First-principles data

compound & space group & functional & volume [Å3/atom] \\
\hline
H3I3Se3TiZr2 & #8 & r2SCAN+D3(BJ) & 20.0 \\
CuS4SbTl2 & #121 & MS-B86bl & 28.9 \\